DFT results

monoclinic Al<sub>3</sub>GaTe<sub>2</sub>SeS in Cm, No. 8 by r²SCAN+D3(BJ) => average distance between Al and its 4 nearest neighbours 2.522 angstrom
orthorhombic Na<sub>2</sub>AlInH<sub>8</sub> in Amm2, No. 38 by r²SCAN => average distance between Al and its 4 nearest neighbours 1.626 angstrom
Sc2Al2GeO8 in C2/m by r²SCAN => average distance between Al and its 4 nearest neighbours 1.887 angstrom, average distance between Sc and its 4 nearest neighbours 2.009 angstrom
triclinic Ag<sub>2</sub>Zn<sub>2</sub>AlGaTe<sub>6</sub> in P1, No. 1 by HSE => average distance between Al and its 4 nearest neighbours 2.643 angstrom
ScAl3GeO8 in Cm by r²SCAN => average distance between Al and its 4 nearest neighbours 1.818 angstrom, average distance between Sc and its 4 nearest neighbours 2.043 angstrom
monoclinic AlInPSb in Cm, No. 8 by HSE => average distance between Al and its 4 nearest neighbours 2.506 angstrom, average distance between In and its 4 nearest neighbours 2.707 angstrom
monoclinic Al<sub>5</sub>Sb<sub>2</sub>As<sub>3</sub> in Cm, No. 8 by r²SCAN => average distance between Al and its 4 nearest neighbours 2.547 angstrom
monoclinic Al<sub>2</sub>SeS in P2/m, No. 10 by HSE06+D3 => average distance between Al and its 4 nearest neighbours 2.423 angstrom
monoclinic Al<sub>2</sub>Ga<sub>2</sub>SiO<sub>8</sub> in C2/m, No. 12 by r²SCAN => average distance between Al and its 4 nearest neighbours 1.883 angstrom, average distance between Ga and its 4 nearest neighbours 1.831 angstrom
Ca3AlGa2Si2NbO14 in C2 by r²SCAN => average distance between Al and its 4 nearest neighbours 1.771 angstrom, average distance between Ga and its 4 nearest neighbours 1.844 angstrom
Al3GaS2Se4 in Cm by r²SCAN => average distance between Al and its 4 nearest neighbours 2.378 angstrom
In5Al2GaN8 in Cm by r²SCAN => average distance between Al and its 4 nearest neighbours 1.936 angstrom, average distance between Ga and its 4 nearest neighbours 1.979 angstrom
monoclinic Al<sub>3</sub>InSi<sub>2</sub>S<sub>2</sub> in C2, No. 5 by r²SCAN => average distance between Al and its 4 nearest neighbours 2.414 angstrom, average distance between In and its 4 nearest neighbours 2.616 angstrom
InAlGa3PAs4 in Cm by HSE => average distance between Al and its 4 nearest neighbours 2.438 angstrom, average distance between Ga and its 4 nearest neighbours 2.456 angstrom